Computed values

When an N atom (bonded to 2 C and Si, and to Ga of the surface) of intact adsorbed SiMe3(NMe2) on pristine GaAs (110) facet (coverage = 0.74/nm2) is calculated with r2SCAN on r2SCAN+rVV10 geometries, the Bader charge on N in the ground state is -1.48 e, the final-state partial charge on N from Bader analysis, including the charge of the core hole is -1.31 e and the extra electrons in the adsorbate's Bader volumes with the core hole relative to the ground state (overestimate of charge transfer) is 0.24.

When an N atom (in C8H25MoN4; bonded to 2 C and Mo; one of 2 alike) of reacted Mo(NMe2)4 (turned into C8H25MoN4 (with H from the slab, on O)) on amorphous Al2O3 with 7.2 OH per nm² (coverage 0.90 per nm²) is calculated with r2SCAN on r2SCAN+rVV10 geometries (remark: one small patch, and a learned potential made the glass; the surface is metastable, as it has a lower form; other products may be lower), the Bader charge on N in the ground state is -1.16 e, the final-state partial charge on N from Bader analysis, including the charge of the core hole is -1.16 e, the extra electrons in the adsorbate's Bader volumes with the core hole relative to the ground state (overestimate of charge transfer) is 0.16 and the peak-to-peak variation of the initial-state nitrogen 1s shift among like atoms is 0.09 eV.

We ran r2SCAN on r2SCAN+rVV10 geometries on an N atom (in C7H11HfN; bonded to 2 C and Hf; accepting an H bond from O) of the adsorbed product of the step O-H* + O-Hf(C5H5)(NMe2)2* → (O)2Hf(C5H5)(NMe2)* + HNMe2 (earlier: HfCp(NMe2)3 binds at O-H and loses NMe2 as HNMe2) on amorphous SiO₂ with a surface OH density of 4.1 nm⁻² (coverage = 0.69/nm2) (remark: one small patch, and a learned potential made the glass; the surface is metastable, as it has a lower form; the product may have lower forms) and found that its Bader charge on N in the ground state is -1.28 e, its final-state partial charge on N from Bader analysis, including the charge of the core hole is -1.20 e and its extra electrons in the adsorbate's Bader volumes with the core hole relative to the ground state (overestimate of charge transfer) is 0.17.

We ran r2SCAN on r2SCAN+rVV10 geometries on an N atom (bonded to H and 2 Si, and to W of the surface) of intact adsorbed SiMe3(NHSiMe3) on bare W(110) surface (coverage = 0.88/nm2) (remark: at best metastable, as a reacted form is lower) and found that its Bader charge on N in the ground state is -1.91 e, its final-state partial charge on N from Bader analysis, including the charge of the core hole is -1.59 e and its extra electrons in the adsorbate's Bader volumes with the core hole relative to the ground state (overestimate of charge transfer) is 0.46.

We ran r²SCAN on a vacancy of N in Si2N2O (space group Cmc21) (charge -1, atom: N with 3 Si at 1.70 to 1.93 Å, 2.8 Å from the defect) (remark: the vacancy's electrons may be shared out unevenly) and found that its ground-state Bader charge of N is -2.26 e and its Bader charge difference Δq of N (defective minus pristine crystal) is 0.05 e.

We ran r²SCAN on an N atom (bonded to 5 Ti at 2.07 to 2.18 Å; 2.7 Å from the defect's centre; in the electrode's outer plane) at Ti on Hf's site (2.6 Å into the amorphous HfO2 from the electrode's outer plane) in a stack of metal-insulator-metal stack (amorphous HfO₂, TiN(001) electrodes, O excess of 5.2 atoms/nm²) (remark: one small model of the interface; the stack has a lower, rebuilt form) and found that its Bader charge on N in the ground state is -1.70 e.

We ran r2SCAN on r2SCAN+rVV10 geometries on a surface N atom (bonded to 3 Si, and to Hf of the adsorbate; 1.4 Å below the adsorbate-free surface's top heavy atom) beside reacted HfI4 (split into HfI3 (on N) and I (on Si)) on a-Si₃N₄ surface at coverages of 4.3 nm⁻² for NH₂ and 4.3 nm⁻² for NH (coverage = 0.86/nm2) (remark: one small patch, and a learned potential made the glass; the surface is metastable, as it has a lower form; other products may be lower) and found that its Bader charge on N in the ground state is -2.25 e and its final-state partial charge on N from Bader analysis, including the charge of the core hole is -1.72 e.

When an added N atom (bonded to 1 N at 1.35 Å, 1 Al at 1.88 Å and 2 Ti at 1.96 to 2.05 Å; 1.0 Å outside the electrode's outer plane) at interstitial N (1.0 Å outside the electrode's outer plane) in a stack of amorphous Al2O3 between TiN(001) electrodes with 5.2 more O per nm² is calculated with r²SCAN (remark: one small model of the interface; the stack has a lower, rebuilt form; includes a wider rearrangement of the stack; atoms move off their sites), the Bader charge on N in the ground state is -0.99 e.

We ran r2SCAN on r2SCAN+rVV10 geometries on an N atom (bonded to 2 C and Si, and to Ta of the surface) of intact adsorbed SiMe3(NMe2) on TaN(100) (cubic, clean, distorted) (coverage = 0.65/nm2) (remark: the thin slab distorts; the surface is metastable, as it has a lower form; at best metastable, as a reacted form is lower; the hole is probably overscreened in this small cell) and found that its final-state partial charge on N from Bader analysis, including the charge of the core hole is -1.29 e and its extra electrons in the adsorbate's Bader volumes with the core hole relative to the ground state (overestimate of charge transfer) is 0.38.

We ran r2SCAN on r2SCAN+rVV10 geometries on a surface N atom (bonded to H and 3 Al; donating an H bond to N; 1.8 Å below the surface's top heavy atom; one of 6 alike) of NH₂/H-terminated AlN(101̄0) (one NH₂ on each top-layer Al, one H on each top-layer N) and found that its Bader charge on N in the ground state is -2.06 e and its final-state partial charge on N from Bader analysis, including the charge of the core hole is -1.62 e.

We ran r²SCAN on H in an interstitial position paired with a Ge-on-Ga substitution in hexagonal GaN (charge 0, atom: N with 3 Ga at 1.98 Å and 1 Ge at 2.02 Å, 2.0 Å from the defect) and found that its ground-state Bader charge of N is -1.59 e and its Bader charge difference Δq of N (defective minus pristine crystal) is 0.02 e.

We ran r²SCAN on interstitial N in V (space group Im-3m) (most stable site, N next to 6 V) (remark: run without spin, though r2SCAN would give the crystal moments) and found that its q_Bader(N) is -1.73 e and its N Bader volume is 9.2 Å3.